Computed values

Ba3In2P4 (space group Pnnm, No. 58) / r2SCAN+rVV10 shifted to the HSE06 gap / calculated absorption onset relative to the band gap 0.29 eV / direct absorption onset at α = 10 μm⁻¹ 2.34 eV / direct absorption coefficient at 589 nm 6.8 per μm / ideal solar conversion efficiency of a 0.5 micron thick PV cell without phonon-assisted absorption 27.4 %
BCl6Ti4 (space group P-421m, No. 113) / r2SCAN+U shifted to the HSE06 gap / calculated absorption onset relative to the band gap 0.04 eV / direct absorption onset at α = 10 μm⁻¹ 1.24 eV / direct absorption coefficient at 589 nm 44 per μm / ideal solar conversion efficiency of a 0.5 micron thick PV cell without phonon-assisted absorption 19.5 %
Br5CeLa (space group P21/m, No. 11) / r2SCAN+U shifted to the HSE06 gap / calculated absorption onset relative to the band gap 0.49 eV / direct absorption onset at α = 10 μm⁻¹ 1.54 eV / direct absorption coefficient at 589 nm 11 per μm / ideal solar conversion efficiency of a 0.5 micron thick PV cell without phonon-assisted absorption 18.0 %
BaIn2Te4Th (space group P2/m, No. 10) / r2SCAN shifted to the HSE06 gap + SOC / calculated absorption onset relative to the band gap 0.86 eV / direct absorption onset at α = 10 μm⁻¹ 1.93 eV / direct absorption coefficient at 589 nm 13 per μm / ideal solar conversion efficiency of a 0.5 micron thick PV cell without phonon-assisted absorption 5.5 %
Cs3Er2HoTe6 (space group C2/m, No. 12) / r2SCAN+rVV10 shifted to the HSE06 gap (remark: 4f levels left out) / calculated absorption onset relative to the band gap 0.96 eV / direct absorption onset at α = 10 μm⁻¹ 2.95 eV / direct absorption coefficient at 589 nm 0.00 per μm / ideal solar conversion efficiency of a 0.5 micron thick PV cell without phonon-assisted absorption 4.0 %
Fr2YbBr4 (space group I4/mmm) / r2SCAN+rVV10 shifted to the HSE06 gap / calculated absorption onset relative to the band gap 0.77 eV / direct absorption onset at α = 10 μm⁻¹ 4.13 eV / direct absorption coefficient at 589 nm 0.00 per μm / ideal solar conversion efficiency of a 0.5 micron thick PV cell without phonon-assisted absorption 5.6 %
Ag4MnS8Y3 (space group C2/m, No. 12) / r2SCAN shifted to the HSE06 gap / calculated absorption onset relative to the band gap 0.37 eV / direct absorption onset at α = 10 μm⁻¹ 1.32 eV / direct absorption coefficient at 589 nm 11 per μm / ideal solar conversion efficiency of a 0.5 micron thick PV cell without phonon-assisted absorption 13.2 %
CuInI4 (space group I-4) / r2SCAN+rVV10 shifted to the HSE06 gap / calculated absorption onset relative to the band gap 0.04 eV / direct absorption onset at α = 10 μm⁻¹ 2.87 eV / direct absorption coefficient at 589 nm 0.00 per μm / ideal solar conversion efficiency of a 0.5 micron thick PV cell without phonon-assisted absorption 13.2 %
Mo2O8PaZn (space group I-4, No. 82) / r2SCAN+U shifted to the HSE06 gap / calculated absorption onset relative to the band gap 0.31 eV / direct absorption onset at α = 10 μm⁻¹ 2.76 eV / direct absorption coefficient at 589 nm 4.0 per μm / ideal solar conversion efficiency of a 0.5 micron thick PV cell without phonon-assisted absorption 21.7 %
Cs2O6PdPt3 (space group R-3m, No. 166) / r2SCAN shifted to the HSE06 gap / calculated absorption onset relative to the band gap 0.33 eV / direct absorption onset at α = 10 μm⁻¹ 1.62 eV / direct absorption coefficient at 589 nm 10 per μm / ideal solar conversion efficiency of a 0.5 micron thick PV cell without phonon-assisted absorption 22.5 %
CsO4OsTl (space group I-4, No. 82) / r2SCAN+rVV10 shifted to the HSE06 gap / calculated absorption onset relative to the band gap 0.01 eV / direct absorption onset at α = 10 μm⁻¹ 3.23 eV / direct absorption coefficient at 589 nm 0.00 per μm / ideal solar conversion efficiency of a 0.5 micron thick PV cell without phonon-assisted absorption 9.6 %
Ag8F6Se (space group R-3, No. 148) / r2SCAN shifted to the HSE06 gap / calculated absorption onset relative to the band gap 0.19 eV / direct absorption onset at α = 10 μm⁻¹ 2.51 eV / direct absorption coefficient at 589 nm 8.2 per μm / ideal solar conversion efficiency of a 0.5 micron thick PV cell without phonon-assisted absorption 23.4 %
GeP4Rb2Zn3 (space group C222, No. 21) / r2SCAN shifted to the HSE06 gap / calculated absorption onset relative to the band gap 0.75 eV / direct absorption onset at α = 10 μm⁻¹ 2.98 eV / direct absorption coefficient at 589 nm 3.2 per μm / ideal solar conversion efficiency of a 0.5 micron thick PV cell without phonon-assisted absorption 16.2 %
Bi2LaS6Sr (space group P21/c, No. 14) / r2SCAN+rVV10 shifted to the HSE06 gap / calculated absorption onset relative to the band gap 0.59 eV / direct absorption onset at α = 10 μm⁻¹ 2.76 eV / direct absorption coefficient at 589 nm 2.9 per μm / ideal solar conversion efficiency of a 0.5 micron thick PV cell without phonon-assisted absorption 14.8 %
BiGaO5Sr (space group C2/c, No. 15) / r2SCAN shifted to the HSE06 gap / calculated absorption onset relative to the band gap 0.35 eV / direct absorption onset at α = 10 μm⁻¹ 3.33 eV / direct absorption coefficient at 589 nm 0.00 per μm / ideal solar conversion efficiency of a 0.5 micron thick PV cell without phonon-assisted absorption 5.3 %
Se2TbTl (space group R-3m, No. 166) / r2SCAN+rVV10 shifted to the HSE06 gap (remark: 4f levels left out) / calculated absorption onset relative to the band gap 1.02 eV / direct absorption onset at α = 10 μm⁻¹ 3.35 eV / direct absorption coefficient at 589 nm 0.00 per μm / ideal solar conversion efficiency of a 0.5 micron thick PV cell without phonon-assisted absorption 4.9 %
MoP2O7 (space group P21/c) / r2SCAN+U shifted to the HSE06 gap / calculated absorption onset relative to the band gap 0.00 eV / direct absorption onset at α = 10 μm⁻¹ 3.67 eV / direct absorption coefficient at 589 nm 1.6 per μm / ideal solar conversion efficiency of a 0.5 micron thick PV cell without phonon-assisted absorption 13.3 %
Cl6Cs2MnRb (space group I4/mmm, No. 139) / r2SCAN+U+rVV10 shifted to the HSE06 gap / calculated absorption onset relative to the band gap 0.14 eV / direct absorption onset at α = 10 μm⁻¹ 3.40 eV / direct absorption coefficient at 589 nm 1.7 per μm / ideal solar conversion efficiency of a 0.5 micron thick PV cell without phonon-assisted absorption 15.6 %
Fe2MnO24P6Ti3 (space group P1, No. 1) / r2SCAN+U shifted to the HSE06 gap / calculated absorption onset relative to the band gap 0.31 eV / direct absorption onset at α = 10 μm⁻¹ 4.41 eV / direct absorption coefficient at 589 nm 0.00 per μm / ideal solar conversion efficiency of a 0.5 micron thick PV cell without phonon-assisted absorption 9.6 %
Mn9Te8 (space group P1, No. 1) / r2SCAN+rVV10 shifted to the HSE06 gap / calculated absorption onset relative to the band gap 0.05 eV / direct absorption onset at α = 10 μm⁻¹ 0.47 eV / direct absorption coefficient at 589 nm 35 per μm / ideal solar conversion efficiency of a 0.5 micron thick PV cell without phonon-assisted absorption 7.5 %
BaNa3Sb3Sr2 (space group Amm2, No. 38) / r2SCAN+rVV10 shifted to the HSE06 gap / calculated absorption onset relative to the band gap 0.11 eV / direct absorption onset at α = 10 μm⁻¹ 2.22 eV / direct absorption coefficient at 589 nm 6.1 per μm / ideal solar conversion efficiency of a 0.5 micron thick PV cell without phonon-assisted absorption 26.8 %
BiS5SbSr2 (space group Cmc21, No. 36) / r2SCAN+rVV10 shifted to the HSE06 gap / calculated absorption onset relative to the band gap 0.81 eV / direct absorption onset at α = 10 μm⁻¹ 1.97 eV / direct absorption coefficient at 589 nm 16 per μm / ideal solar conversion efficiency of a 0.5 micron thick PV cell without phonon-assisted absorption 10.9 %
AgBiCsRb (space group P21/m, No. 11) / r2SCAN+rVV10 shifted to the HSE06 gap / calculated absorption onset relative to the band gap 0.29 eV / direct absorption onset at α = 10 μm⁻¹ 2.19 eV / direct absorption coefficient at 589 nm 5.2 per μm / ideal solar conversion efficiency of a 0.5 micron thick PV cell without phonon-assisted absorption 22.3 %
BaF7Sr2 (space group C2/m, No. 12) / r2SCAN shifted to the HSE06 gap / calculated absorption onset relative to the band gap 0.06 eV / direct absorption onset at α = 10 μm⁻¹ 2.84 eV / direct absorption coefficient at 589 nm 0.00 per μm / ideal solar conversion efficiency of a 0.5 micron thick PV cell without phonon-assisted absorption 6.6 %
CdP2Si (space group I-42d, No. 122) / r2SCAN shifted to the HSE06 gap / calculated absorption onset relative to the band gap 0.69 eV / direct absorption onset at α = 10 μm⁻¹ 3.17 eV / direct absorption coefficient at 589 nm 0.00 per μm / ideal solar conversion efficiency of a 0.5 micron thick PV cell without phonon-assisted absorption 6.4 %
LuRbTe2 (space group P63/mmc, No. 194) / r2SCAN shifted to the HSE06 gap + SOC / calculated absorption onset relative to the band gap 1.01 eV / direct absorption onset at α = 10 μm⁻¹ 2.90 eV / direct absorption coefficient at 589 nm 0.00 per μm / ideal solar conversion efficiency of a 0.5 micron thick PV cell without phonon-assisted absorption 4.8 %
CaCuLaTe3 (space group Cmcm, No. 63) / r2SCAN+rVV10 shifted to the HSE06 gap / calculated absorption onset relative to the band gap 0.57 eV / direct absorption onset at α = 10 μm⁻¹ 2.76 eV / direct absorption coefficient at 589 nm 4.7 per μm / ideal solar conversion efficiency of a 0.5 micron thick PV cell without phonon-assisted absorption 16.6 %
roquesite (CuInS2) / r2SCAN shifted to the HSE06 gap / calculated absorption onset relative to the band gap 0.02 eV / direct absorption onset at α = 10 μm⁻¹ 2.40 eV / direct absorption coefficient at 589 nm 8.1 per μm / ideal solar conversion efficiency of a 0.5 micron thick PV cell without phonon-assisted absorption 32.5 %
CrLaO4 (space group I41/amd, No. 141) / r2SCAN+U shifted to the HSE06 gap / calculated absorption onset relative to the band gap 0.12 eV / direct absorption onset at α = 10 μm⁻¹ 4.14 eV / direct absorption coefficient at 589 nm 0.00 per μm / ideal solar conversion efficiency of a 0.5 micron thick PV cell without phonon-assisted absorption 7.9 %
Bi2Cs2LiSc (space group Ibam, No. 72) / r2SCAN+rVV10 shifted to the HSE06 gap / calculated absorption onset relative to the band gap 0.30 eV / direct absorption onset at α = 10 μm⁻¹ 2.21 eV / direct absorption coefficient at 589 nm 6.1 per μm / ideal solar conversion efficiency of a 0.5 micron thick PV cell without phonon-assisted absorption 25.1 %
CoCs2O4Pd (space group C2/m, No. 12) / r2SCAN+U+rVV10 shifted to the HSE06 gap / calculated absorption onset relative to the band gap 0.06 eV / direct absorption onset at α = 10 μm⁻¹ 2.32 eV / direct absorption coefficient at 589 nm 0.00 per μm / ideal solar conversion efficiency of a 0.5 micron thick PV cell without phonon-assisted absorption 14.7 %
Br9Cr2NaRb3 (space group P-3m1, No. 164) / r2SCAN+U+rVV10 shifted to the HSE06 gap / calculated absorption onset relative to the band gap 0.02 eV / direct absorption onset at α = 10 μm⁻¹ 0.56 eV / direct absorption coefficient at 589 nm 2.8 per μm / ideal solar conversion efficiency of a 0.5 micron thick PV cell without phonon-assisted absorption 9.8 %